DFT results

## monoclinic Zr2NiS4(0 1 0) slab in Cm, 5.5 Å film
HSE06 results
nearest-neighbor distance averaged over all atoms: 2.306 angstrom
separation of the film's two opposite outermost atomic planes: 3.995 angstrom
minimum atomic pair distance r_min: 2.098 angstrom

## tetragonal TaPd9In2 in I4/mmm
BEEF-vdW results
remark: doubtful: it includes the strain energy of another functional's geometry
E_form: -0.4 eV/atom